According to HSE06, the (100) face of BeCd$_{4}$Te$_{5}$ [No. 44] (film thickness 8.9 Å) has a surface energy of 0.21 J m⁻². At the PBEsol level, the (001) face of In$_{3}$AsS$_{2}$ [No. 71] (film thickness 11.9 Å) shows a N(E) within ~0.2 eV of E$_{F}$ of 0.342 states/eV per atom.